Relaxed structures from a DFT study of H2 adsorbed on Al-terminated Al3Ta(110) precovered with 8.6 Cl per nm²

They can include metastable forms and reference structures, such as a clean host or a free molecule. Learned potentials proposed many of the starting structures, and made any amorphous part.

A slab (Al66Cl12H2Ta18), relaxed in rev-vdW-DF2 with the first 48 atoms held:
98
Lattice="10.8783 0 0 -2.7196 12.8247 0 0 0 25" pbc="T T F"
Al 1.36 2.138 6
Al 4.079 2.138 6
Al 6.799 2.138 6
Al 9.518 2.138 6
Al -1.36 6.412 6
Al 1.36 6.412 6
Al 4.079 6.412 6
Al 6.799 6.412 6
Al -1.36 10.687 6
Al 1.36 10.687 6
Al 4.079 10.687 6
Al 6.799 10.687 6
Al 0 0 7.36
Ta 2.72 0 7.36
Al 5.439 0 7.36
Ta 8.159 0 7.36
Ta 0 4.275 7.36
Al 2.72 4.275 7.36
Ta 5.439 4.275 7.36
Al 8.159 4.275 7.36
Al 0 8.55 7.36
Ta 2.72 8.55 7.36
Al 5.439 8.55 7.36
Ta 8.159 8.55 7.36
Al 1.36 2.138 8.72
Al 4.079 2.138 8.72
Al 6.799 2.138 8.72
Al 9.518 2.138 8.72
Al -1.36 6.412 8.72
Al 1.36 6.412 8.72
Al 4.079 6.412 8.72
Al 6.799 6.412 8.72
Al -1.36 10.687 8.72
Al 1.36 10.687 8.72
Al 4.079 10.687 8.72
Al 6.799 10.687 8.72
Ta 0 0 10.079
Al 2.72 0 10.079
Ta 5.439 0 10.079
Al 8.159 0 10.079
Al 0 4.275 10.079
Ta 2.72 4.275 10.079
Al 5.439 4.275 10.079
Ta 8.159 4.275 10.079
Ta 0 8.55 10.079
Al 2.72 8.55 10.079
Ta 5.439 8.55 10.079
Al 8.159 8.55 10.079
Al 4.073 2.155 11.418
Al 6.786 2.151 11.373
Al -1.359 6.432 11.4
Al 1.358 6.409 11.421
Al 4.086 6.387 11.391
Al 6.792 6.413 11.443
Al -1.346 10.67 11.419
Al 6.792 10.677 11.418
Al 1.36 2.195 11.598
Al 9.518 2.182 11.584
Al 1.368 10.624 11.582
Al 4.066 10.641 11.573
Ta -0.01 4.389 12.709
Ta 2.733 8.419 12.699
Ta 8.153 8.538 12.747
Al 5.44 0.02 12.849
Ta 5.447 4.311 12.799
Ta 0 12.811 12.831
Al 8.178 4.354 12.867
Al 0.017 8.494 12.945
Al 5.43 8.557 12.882
Ta 5.441 12.807 12.851
Al 8.152 12.81 12.863
Al 2.693 4.361 12.951
Al 7.066 2.169 13.934
Al 3.872 2.176 14.071
Al -1.354 6.401 14.122
Al 4.081 6.477 14.101
Al -1.371 10.591 14.095
Al 6.804 10.589 14.11
Al 1.354 6.414 14.251
Al 6.823 6.506 14.296
Al 1.528 1.084 14.941
Cl -0.085 2.928 14.907
Cl 2.74 9.797 14.894
Al 1.119 11.617 14.914
Al 4.301 11.642 14.947
Al 9.274 1 15.099
Cl 5.638 3.237 15.373
Cl 8.392 5.89 16.069
Cl 5.189 6.82 16.083
Cl -0.268 10.338 16.229
Cl 2.811 2.33 16.313
Cl 5.738 10.453 16.289
Cl 1.367 6.433 16.432
Cl 0.149 0.102 16.479
Cl 2.674 12.463 16.476
Cl 8.204 1.765 16.835
H 8.248 8.454 17.876
H 8.04 9.086 18.226

A slab (Al66Cl12H2Ta18), relaxed in rev-vdW-DF2 with the first 48 atoms held:
98
Lattice="10.8783 0 0 -2.7196 12.8247 0 0 0 25" pbc="T T F"
Al 1.36 2.138 6
Al 4.079 2.138 6
Al 6.799 2.138 6
Al 9.518 2.138 6
Al -1.36 6.412 6
Al 1.36 6.412 6
Al 4.079 6.412 6
Al 6.799 6.412 6
Al -1.36 10.687 6
Al 1.36 10.687 6
Al 4.079 10.687 6
Al 6.799 10.687 6
Al 0 0 7.36
Ta 2.72 0 7.36
Al 5.439 0 7.36
Ta 8.159 0 7.36
Ta 0 4.275 7.36
Al 2.72 4.275 7.36
Ta 5.439 4.275 7.36
Al 8.159 4.275 7.36
Al 0 8.55 7.36
Ta 2.72 8.55 7.36
Al 5.439 8.55 7.36
Ta 8.159 8.55 7.36
Al 1.36 2.138 8.72
Al 4.079 2.138 8.72
Al 6.799 2.138 8.72
Al 9.518 2.138 8.72
Al -1.36 6.412 8.72
Al 1.36 6.412 8.72
Al 4.079 6.412 8.72
Al 6.799 6.412 8.72
Al -1.36 10.687 8.72
Al 1.36 10.687 8.72
Al 4.079 10.687 8.72
Al 6.799 10.687 8.72
Ta 0 0 10.079
Al 2.72 0 10.079
Ta 5.439 0 10.079
Al 8.159 0 10.079
Al 0 4.275 10.079
Ta 2.72 4.275 10.079
Al 5.439 4.275 10.079
Ta 8.159 4.275 10.079
Ta 0 8.55 10.079
Al 2.72 8.55 10.079
Ta 5.439 8.55 10.079
Al 8.159 8.55 10.079
Al 4.093 2.148 11.375
Al 6.8 2.151 11.42
Al -1.347 6.441 11.405
Al 1.355 6.412 11.41
Al 4.075 6.382 11.393
Al 6.796 6.411 11.441
Al -1.351 10.676 11.415
Al 6.791 10.677 11.416
Al 1.365 2.184 11.574
Al 9.511 2.199 11.598
Al 1.368 10.632 11.569
Al 4.076 10.623 11.582
Ta 0.001 4.392 12.711
Ta 2.718 8.414 12.703
Ta 8.166 8.549 12.737
Al 5.441 0.017 12.85
Ta 5.435 4.304 12.794
Ta 0.001 12.803 12.846
Ta 5.44 12.81 12.835
Al 2.683 4.361 12.877
Al 0.023 8.52 12.899
Al 5.436 8.524 12.928
Al -2.712 12.807 12.861
Al 8.176 4.356 12.955
Al 3.796 2.175 13.937
Al 7.032 2.178 14.068
Al 4.098 6.442 14.108
Al 9.504 6.447 14.125
Al -1.351 10.577 14.101
Al 6.819 10.588 14.095
Al 6.819 6.487 14.244
Al 1.359 6.412 14.261
Cl 0.073 2.922 14.89
Cl 2.704 9.8 14.889
Al 4.325 11.623 14.921
Al 1.139 11.651 14.946
Al 9.351 1.065 14.955
Al 1.599 0.989 15.086
Cl 5.281 3.213 15.339
Cl 3.015 5.948 16.061
Cl -0.25 6.778 16.093
Cl 5.711 10.335 16.233
Cl 8.092 2.312 16.343
Cl -0.291 10.446 16.284
Cl 6.733 6.41 16.42
Cl 10.758 0.096 16.483
Cl 2.761 12.463 16.481
Cl 2.682 1.826 16.785
H 8.076 0.269 18.942
H 5.485 12.356 18.993

A slab (Al66Cl12H2Ta18), relaxed in rev-vdW-DF2 with the first 48 atoms held:
98
Lattice="10.8783 0 0 -2.7196 12.8247 0 0 0 25" pbc="T T F"
Al 1.36 2.138 6
Al 4.079 2.138 6
Al 6.799 2.138 6
Al 9.518 2.138 6
Al -1.36 6.412 6
Al 1.36 6.412 6
Al 4.079 6.412 6
Al 6.799 6.412 6
Al -1.36 10.687 6
Al 1.36 10.687 6
Al 4.079 10.687 6
Al 6.799 10.687 6
Al 0 0 7.36
Ta 2.72 0 7.36
Al 5.439 0 7.36
Ta 8.159 0 7.36
Ta 0 4.275 7.36
Al 2.72 4.275 7.36
Ta 5.439 4.275 7.36
Al 8.159 4.275 7.36
Al 0 8.55 7.36
Ta 2.72 8.55 7.36
Al 5.439 8.55 7.36
Ta 8.159 8.55 7.36
Al 1.36 2.138 8.72
Al 4.079 2.138 8.72
Al 6.799 2.138 8.72
Al 9.518 2.138 8.72
Al -1.36 6.412 8.72
Al 1.36 6.412 8.72
Al 4.079 6.412 8.72
Al 6.799 6.412 8.72
Al -1.36 10.687 8.72
Al 1.36 10.687 8.72
Al 4.079 10.687 8.72
Al 6.799 10.687 8.72
Ta 0 0 10.079
Al 2.72 0 10.079
Ta 5.439 0 10.079
Al 8.159 0 10.079
Al 0 4.275 10.079
Ta 2.72 4.275 10.079
Al 5.439 4.275 10.079
Ta 8.159 4.275 10.079
Ta 0 8.55 10.079
Al 2.72 8.55 10.079
Ta 5.439 8.55 10.079
Al 8.159 8.55 10.079
Al 4.093 2.148 11.376
Al 6.8 2.152 11.42
Al -1.347 6.44 11.406
Al 1.354 6.412 11.41
Al 4.075 6.382 11.393
Al 6.795 6.411 11.441
Al -1.351 10.676 11.414
Al 6.791 10.677 11.416
Al 1.365 2.185 11.574
Al 9.511 2.198 11.597
Al 1.368 10.632 11.569
Al 4.075 10.622 11.582
Ta 0.001 4.391 12.711
Ta 2.718 8.414 12.703
Ta 8.165 8.549 12.737
Al 5.44 0.018 12.849
Ta 5.435 4.304 12.793
Ta 0.001 12.803 12.845
Ta 5.44 12.81 12.834
Al 2.683 4.361 12.878
Al 0.023 8.52 12.899
Al 5.436 8.524 12.929
Al -2.712 12.806 12.861
Al 8.176 4.355 12.955
Al 3.794 2.176 13.938
Al 7.036 2.176 14.068
Al 4.098 6.441 14.109
Al 9.503 6.447 14.124
Al -1.352 10.577 14.101
Al 6.817 10.588 14.096
Al 6.819 6.486 14.244
Al 1.359 6.412 14.262
Cl 0.068 2.921 14.89
Cl 2.704 9.799 14.889
Al 1.138 11.65 14.945
Al 4.323 11.623 14.92
Al 9.35 1.062 14.957
Al 1.598 0.992 15.083
Cl 5.288 3.213 15.33
Cl 3.018 5.945 16.062
Cl -0.249 6.777 16.093
Cl 5.71 10.344 16.237
Cl -0.29 10.444 16.284
Cl 8.089 2.29 16.355
Cl 6.737 6.41 16.422
Cl 10.764 0.095 16.484
Cl 2.758 12.465 16.48
Cl 2.685 1.843 16.774
H 5.608 4.088 18.483
H 5.267 3.483 18.769

A slab (Al66Cl12H2Ta18), relaxed in rev-vdW-DF2 with the first 48 atoms held:
98
Lattice="10.8783 0 0 -2.7196 12.8247 0 0 0 25" pbc="T T F"
Al 1.36 2.138 6
Al 4.079 2.138 6
Al 6.799 2.138 6
Al 9.518 2.138 6
Al -1.36 6.412 6
Al 1.36 6.412 6
Al 4.079 6.412 6
Al 6.799 6.412 6
Al -1.36 10.687 6
Al 1.36 10.687 6
Al 4.079 10.687 6
Al 6.799 10.687 6
Al 0 0 7.36
Ta 2.72 0 7.36
Al 5.439 0 7.36
Ta 8.159 0 7.36
Ta 0 4.275 7.36
Al 2.72 4.275 7.36
Ta 5.439 4.275 7.36
Al 8.159 4.275 7.36
Al 0 8.55 7.36
Ta 2.72 8.55 7.36
Al 5.439 8.55 7.36
Ta 8.159 8.55 7.36
Al 1.36 2.138 8.72
Al 4.079 2.138 8.72
Al 6.799 2.138 8.72
Al 9.518 2.138 8.72
Al -1.36 6.412 8.72
Al 1.36 6.412 8.72
Al 4.079 6.412 8.72
Al 6.799 6.412 8.72
Al -1.36 10.687 8.72
Al 1.36 10.687 8.72
Al 4.079 10.687 8.72
Al 6.799 10.687 8.72
Ta 0 0 10.079
Al 2.72 0 10.079
Ta 5.439 0 10.079
Al 8.159 0 10.079
Al 0 4.275 10.079
Ta 2.72 4.275 10.079
Al 5.439 4.275 10.079
Ta 8.159 4.275 10.079
Ta 0 8.55 10.079
Al 2.72 8.55 10.079
Ta 5.439 8.55 10.079
Al 8.159 8.55 10.079
Al 4.093 2.148 11.376
Al 6.8 2.152 11.42
Al -1.347 6.44 11.406
Al 1.354 6.411 11.41
Al 4.075 6.382 11.393
Al 6.795 6.411 11.441
Al -1.351 10.676 11.415
Al 6.791 10.677 11.417
Al 1.365 2.185 11.574
Al 9.511 2.199 11.598
Al 1.368 10.632 11.568
Al 4.076 10.623 11.582
Ta 0.001 4.392 12.711
Ta 2.718 8.414 12.702
Ta 8.165 8.549 12.737
Al 5.44 0.018 12.85
Ta 5.435 4.304 12.795
Ta 0.001 12.803 12.846
Ta 5.44 12.81 12.834
Al 2.683 4.36 12.878
Al 0.023 8.52 12.898
Al 5.436 8.524 12.928
Al -2.712 12.807 12.861
Al 8.176 4.355 12.956
Al 3.797 2.175 13.938
Al 7.033 2.177 14.069
Al 4.098 6.442 14.109
Al 9.504 6.447 14.125
Al -1.352 10.577 14.101
Al 6.817 10.587 14.097
Al 6.819 6.488 14.245
Al 1.358 6.413 14.26
Cl 0.069 2.921 14.891
Cl 2.704 9.802 14.882
Al 1.138 11.65 14.945
Al 4.323 11.621 14.919
Al 9.35 1.062 14.957
Al 1.599 0.991 15.084
Cl 5.285 3.213 15.338
Cl 3.018 5.944 16.064
Cl -0.247 6.779 16.093
Cl 5.709 10.339 16.235
Cl -0.291 10.441 16.282
Cl 8.09 2.291 16.355
Cl 6.727 6.416 16.42
Cl 10.761 0.092 16.482
Cl 2.759 12.46 16.482
Cl 2.682 1.831 16.781
H 2.755 8.59 17.974
H 2.568 9.195 18.38
